DFT results

(0001)-oriented hexagonal La2O3 with a hydroxylated surface (OH coverage: 10.0 nm⁻²), band of the symmetric La-O stretch of OH bonded to Hf and two La (mixed with the skeletal bend at Hf bonded to three Cl and three O; one mode per cell) at the reacting site after the step O-H* + HfCl4 → O-HfCl3* + HCl, lateral cell size 1.2 nm² by r2SCAN+rVV10 (remark: not checked against measurements; one of several forms of this termination; the product may have lower forms; less sure, as it couples to atoms that were held) => infrared intensity (per cell, field normal to the surface) 8.2 km/mol
O/Ru(0001) at θ = 1/4 ML, hcp hollow sites, (2×2), band of the antisymmetric deformation of CH3 bonded to In (mixed with the antisymmetric deformation of CH3 bonded to Ru; 4 modes per cell) at the reacting site after the step InMe3 → InMe2* + Me*, lateral cell size 1.0 nm² by PBEsol (remark: not checked against measurements; another conformer than in r2SCAN+rVV10; the product may have lower forms) => infrared intensity (per cell, field normal to the surface) 2.9 km/mol
otherwise H-terminated Si(110), band of the Si-H stretch of SiH bonded to three Si (2 modes per cell) beside the reacting site before the step SiH3CH3(g) → SiH3* + CH3* (at two bonded surface atoms (bare Si and bare Si)), lateral cell size 1.3 nm² by r2SCAN+rVV10 (remark: not checked against measurements) => infrared intensity (per cell, field normal to the surface) 16 km/mol
hydroxylated α-Al2O3(0001) (15.3 bridging OH/nm²), band of the bend of OH bonded to two Al (mixed with the Mo-F stretch of F bonded to Mo; the 4th highest in wavenumber of 4 such; one mode per cell) at the reacting site before the step O-H* + O-MoF5* → (O)2MoF4* + HF (earlier: MoF6 binds at O-H and loses F as HF), lateral cell size 1.4 nm² by rev-vdW-DF2 (remark: not checked against measurements; less sure, as it couples to atoms that were held) => infrared intensity (per cell, field normal to the surface) 2.3 km/mol
amorphous InGaZnO4 with 6.9 OH/nm², band of the symmetric C-H stretch of CH3 bonded to C (3 modes per cell) at the reacting site after the step O-H* + Si(OEt)4 → O-Si(OEt)3* + EtOH, lateral cell size 1.2 nm² by PBEsol (remark: not checked against measurements; one small patch, and a learned potential made the glass; the product may have lower forms; rough, from few k-points) => infrared intensity (per cell, summed over both in-plane directions) 52 km/mol
α-cristobalite SiO2(101) with a single-silanol density of 4.9 nm⁻², band of the antisymmetric C-H stretch of CH2 bonded to two C (2 modes per cell) at the reacting site after the step O-H* + Ir(MeCp)(chd) → O-Ir(chd)* + MeCpH (chd = 1,3-cyclohexadiene), lateral cell size 1.6 nm² by rev-vdW-DF2 (remark: not checked against measurements; the product may have lower forms) => infrared intensity (per cell, field normal to the surface) 4.7 km/mol
hydroxylated monoclinic HfO2(001) slab carrying 7.6 bridging OH groups per square nanometer, band of the O-H stretch of hydrogen-bonded OH bonded to two Hf (the lower in wavenumber of 2 such; one mode per cell) at the reacting site after the step O-H* + MoO2Cl2 → O-MoO2Cl* + HCl, lateral cell size 1.1 nm² by PBEsol (remark: not checked against measurements; the product may have lower forms) => infrared intensity (per cell, field normal to the surface) 2.5 km/mol
amorphous Si3N4 with 4.3 NH2 and 4.3 NH per nm², band of the symmetric N-H stretch of weakly hydrogen-bonded NH2 bonded to Si (one mode per cell) at the reacting site after the step N-H* + Hf(NMe2)4 → N-Hf(NMe2)3* + HNMe2, 1.2 nm² cell by PBEsol (remark: not checked against measurements; one small patch, and a learned potential made the glass; the product may have lower forms; rough, from few k-points) => infrared intensity (per cell, summed over both in-plane directions) 87 km/mol
bare Mo(110) surface, band of the Si-C stretch of CH3 bonded to Si (one mode per cell) at the reacting site after the step SiMe3(NMe2) → SiMe3* + NMe2*, lateral cell size 1.1 nm² by PBEsol (remark: not checked against measurements; the product may have lower forms) => infrared intensity (per cell, field normal to the surface) 2.3 km/mol
bare (110) facet of InAs, band of the In-Cl stretch of Cl bonded to In (one mode per cell) at the reacting site after the step MoO2Cl2 → MoO2Cl* + Cl*, lateral cell size 1.6 nm² by PBEsol (remark: not checked against measurements; the product may have lower forms; rough, from few k-points) => infrared intensity (per cell, summed over both in-plane directions) 71 km/mol
hydroxylated monoclinic ZrO2(-111) slab carrying 4.5 bridging OH groups per square nanometer, band of the bend of OH bonded to Hf and two Zr (the higher in wavenumber of 2 such; one mode per cell) at the reacting site before the step O-H* + O-HfCl3* → (O)2HfCl2* + HCl (earlier: HfCl4 binds at O-H and loses Cl as HCl), lateral cell size 1.3 nm² by PBEsol (remark: not checked against measurements; rough, from few k-points) => infrared intensity (per cell, summed over both in-plane directions) 240 km/mol
bare Ir(111), band of the Ir-H stretch of IrH bonded to 9 Ir and Si (one mode per cell) at the reacting site before the step SiH2Cl* → SiH2* + Cl* (earlier: SiH2Cl2 dissociates at its bond to Cl), 1.0 nm² cell by PBEsol (remark: not checked against measurements; one H had left the Si atom beforehand, which the equation doesn't show) => infrared intensity (per cell, field normal to the surface) 0.2 km/mol
bare Rh(111) surface, band of the skeletal bend at Ni bonded to three C and three Rh (mixed with the skeletal bend at C bonded to Ni and O; Rh-C stretch of C bonded to Ni, O and Rh; one mode per cell) at the reacting site after the step Ni(CO)4 → Ni(CO)3* + CO*, lateral cell size 1.0 nm² by rev-vdW-DF2 (remark: not checked against measurements; the product may have lower forms) => infrared intensity (per cell, field normal to the surface) 0.0 km/mol
bare Ta(110) surface, band of the bend of CH bonded to two C and two Ta (mixed with the C-C stretch of CH bonded to two C and two Ta; the 6th highest in wavenumber of 9 such; 3 modes per cell) at the reacting site after the step RuCp2 → Ru(C5H5)* + C5H5*, lateral cell size 1.2 nm² by PBEsol (remark: not checked against measurements; the product may have lower forms) => infrared intensity (per cell, field normal to the surface) 1.7 km/mol